Computed values

formula  space group  functional  remark  me* [m₀]
AlBNAs  Amm2, #38  rev-vdW-DF2  -  0.54
TiRuFeGe  F-43m  revTPSS  doubtful: the gap is so narrow that the bands may be inverted  1.16
Mg6TiO8  Fm-3m, #225  LDA+U  doubtful  2.93
Bi3SbSe3Te3  R3m, #160  optPBE-vdW  -  0.14
InAl2P2Sb  Imm2, #44  MN15-L  -  0.33
Ba2Nb2O7  C2/m, #12  DFT (PBEsol)  doubtful  0.59
ordered AlTe0.5Se0.5  R3m, #160  r²SCAN+D3(BJ)  -  0.44
Cd3Mg3S2Se4  P3m1, #156  DFT (PBEsol)  -  0.15
CrAlS3  Cmc21  DFT (r2SCAN)  -  1.01
Ga2Al2BAs5  R3m, #160  r²SCAN+rVV10  -  0.10
Rb3AuI2  Immm, #71  WC  doubtful  0.71
Cs2PtI2Br2  Pmm2, #25  TM  -  0.72
SrAg2Te2  P-3m1  AM05  -  0.10
Mg2Cd4SeS3Te2  P1, #1  DFT (r2SCAN)  -  0.17
Sr2F2ClBr  P4mm, #99  DFT (PBEsol)  -  0.52
YInO3  Pnma  DFT (LDA)  -  0.39
Rb5CuSb2  R-3m, #166  DFT (LDA)  -  0.15
KICl  Cm, #8  HISS  -  1.09
Cs3OI  Pm-3m, #221  DFT (r2SCAN)  -  0.34
Cs3RbTlBr5  P1  DFT (PBEsol)  doubtful  0.69
ordered K0.2Na0.8F  R-3m, #166  DFT (PBEsol)  -  0.55
Ba4RhAsBrCl  P2/m, #10  EV93  -  0.54
Ca4GeTe5  I4, #79  DFT (PBEsol)  doubtful  0.39
MgMn2Se2Te  Imm2, #44  vdW-DF-C09  not the ground state  4.85
Pb5ZnS3Se3  R3, #146  TASK  -  0.61
ordered CsLiSe0.5Te0.5  P4mm, #99  DFT (PBEsol)  doubtful  0.58
Rb2CuBi  Cmcm, #63  TASK  -  0.27
Na2MgGeTe4  I-42m, #121  DFT (r2SCAN)  -  0.31
Pb2SnZnSe4  Pm, #6  DFT (r2SCAN)  -  0.48
LiLa2CuO2Se2  P-4m2, #115  PBEsol+D3(BJ)  doubtful  0.46
CsOsF6  R-3, #148  DFT (r2SCAN)  doubtful  6.63
B3PAsSb  P3m1, #156  MS-B86bl  -  0.31